First-principles data

CsTaWO5F2 (space group Cm) by r2SCAN+rVV10 => net magnetization 0.00 Bohr magnetons per atom
TeSO6 (space group C2/m) by r2SCAN+D4 => net magnetization 0.00 Bohr magnetons per atom
delafossite-type CuNbN2 by r2SCAN => net magnetization 0.00 Bohr magnetons per atom
LiSr2TiN3 (space group P4/nmm) by r2SCAN => net magnetization 0.00 Bohr magnetons per atom
Li6Zn3Ga2WS12 (space group P222) by r2SCAN => net magnetization 0.00 Bohr magnetons per atom
CdSiP2 (cadmium silicon phosphide) (space group P41212) by r2SCAN+rVV10 => net magnetization 0.00 Bohr magnetons per atom
Ni3Pt6InSn2Sb6 (space group P-62m) by r2SCAN => net magnetization 0.00 Bohr magnetons per atom
Pb3Zr2TiO9 (space group P3m1) by r2SCAN => net magnetization 0.00 Bohr magnetons per atom